Calculated properties

| compound | theory | remark | energy per unit area to separate the interface into unrelaxed slabs [J m-2] | interfacial spacing [angstrom] | work function Φ of the contact [eV] | vacuum level shift on adding the 2D layer [eV] |
|---|---|---|---|---|---|---|
| ML GaSe supported on NbSe$_2$ | r2SCAN+rVV10 | - | 0.254 | 3.44 | 5.792 | -0.344 |
| ML MoSSe (Se side down) supported on ZrSiS | r2SCAN+rVV10 | - | 0.297 | 3.376 | 4.866 | 0.775 |
| ML SnO supported on VSe$_2$ | r2SCAN+rVV10 | - | 0.239 | 3.606 | 5.214 | -0.324 |
| monolayer BiOI on Nb(110) | r2SCAN+rVV10 | the sheet didn't stay whole | 0.975 | 2.553 | 4.606 | -0.456 |
| ML GeS supported on WSi$_2$(110) | r2SCAN+rVV10 | the sheet didn't stay whole | 1.550 | 2.478 | 4.290 | -0.084 |
| monolayer WSSe (S side down) on Au(110) | r2SCAN+rVV10 | - | 0.749 | 2.52 | 5.080 | -1.229 |
| ML BiOBr supported on ZrSiSe | r2SCAN+rVV10 | - | 0.225 | 3.424 | 4.906 | -0.028 |
| ML HfS$_2$ supported on VS$_2$ | r2SCAN+rVV10 | - | 0.264 | 3.288 | 5.682 | -0.058 |
| ML ZrSe$_3$ supported on MoSi$_2$(110) | r2SCAN+rVV10 | the sheet didn't stay whole | 1.490 | 2.656 | 4.187 | 0.792 |
| ML ZrSe$_2$ supported on Au(100) | r2SCAN+rVV10 | - | 0.722 | 2.627 | 5.178 | -0.059 |
| ML ZrS$_2$ supported on RuAl(110) | r2SCAN+rVV10 | the sheet didn't stay whole | 2.162 | 2.051 | 4.839 | 0.327 |
| ML WSi$_2$N$_4$ supported on Au(110) | r2SCAN+rVV10 | - | 0.473 | 2.915 | 5.033 | -0.866 |